Task: estimate the HSEsol result for Bi12In20PoSe47 (P1, No. 1).
Answer: magnetic moment 0.00 μB/atom